Simulation summary

crystal; system; functional; remark; ¹⁴N isotropic hyperfine coupling constant [MHz]; dipolar hyperfine coupling T of ¹⁴N (A∥ = A_iso + 2T) [MHz]; ¹⁴N NQCC [MHz]; atomic spin population (Voronoi partitioning) [electrons]
aluminium nitride; Ge_Al–Ge_Al complex, charge +1, spin 1/2, about Cs symmetry, nucleus: N with 3 Al at 1.90 to 1.91 Å and 1 Ge at 1.94 Å, 1.94 Å from the atom with the most spin, mean of 2 alike; PBEsol on HSE06 geometries; this charge is never the stable one; 38.0; 2.67; 1.68; 0.065